DFT results

r²SCAN gives a regular Si atom (as a self-trapping site) near the interface of HfO2/SiO2 on Si(001) (model 2) (0.5 Å into the amorphous HfO2 from interface 2, the first interface of SiO2 with HfO2, at a site bonded to 4 O) (remark: one site in one model; shallow levels aren't counted) a q for all EF within the Si band gap of 0.00 e.

HISS gives N on Si's site with added H near the interface of SiO2 on Si(001) (model 2) (8.3 Å into the Si from interface 1) (remark: one site in one model; shallow levels aren't counted; the passivant doesn't stay bonded at the defect) a q for all EF within the Si band gap of 0.00 e.